r²SCAN-D4//ωB97X-D3(BJ) predicts that the gas-phase dissociative electron attachment e⁻ + Y(NHMe)3 → Y(NHMe)2⁻ + NHMe (remark: not checked against measurements) has a reaction threshold energy from thermochemistry at 0 K of 2.97 eV.
r2SCAN gives self-trapped holes (a peroxide at charge +2) in amorphous Ga-Zn oxide (Ga:Zn = 1:5) (on atoms within a few Å of an O site at the top of the valence band, originally bonded to Ga at 1.89 Å, Zn at 2.02 Å, Zn at 2.08 Å, Zn at 2.16 Å, Fermi level at the conduction band minimum, against the perfect film) (remark: a learned potential made the glass; not checked against measurements, and a related check on crystals missed; a single hole may be bound too weakly; one site in one model; includes a lasting rearrangement of the glass; a lower form of another sort isn't counted; the holes would rather be in the valence band) an energy of formation for charge state +1 of 1.98 eV.